Computed values

With HSE06, we obtain for HfZr2TiN4 (0 1 0) in C2/m, monoclinic (film 6.3 angstroms in thickness) a vacuum work function of 3.01 eV.